Simulation summary

Crystal  Space group  Case  Method  IP [eV]
Sr2CuO2Cl  R-3m  (10-14) surface  r2SCAN+rVV10  3.70
orthorhombic strontium cerium oxide  -  (112)-oriented surface  DFT-r2SCAN  5.51
Ba2(O2)F2  C2/m  (20-1)-oriented surface  DFT-r2SCAN  4.67
RbAg2CuTe2  C2/m  (001) surface  r2SCAN+rVV10  2.13